Calculated properties

Compound & Space group & Theory & Result \\
\hline
Ga$_2$GeTe & I$\bar{4}$2d & r2SCAN+rVV10 & cell volume per atom 26.2 Å3/atom \\
BaAgAu$_4$In$_2$ & R$\bar{3}$m & r2SCAN meta-GGA & incompressibility 66 GPa \\
CrNi14Ga & P4/mmm & r2SCAN meta-GGA & formation energy from the elements -0.05 eV atom⁻¹ \\
Cu7Ga & Fm-3m & r2SCAN meta-GGA & real dielectric function ε$_1$(633 nm) -12; ε″(633 nm) 7.1 \\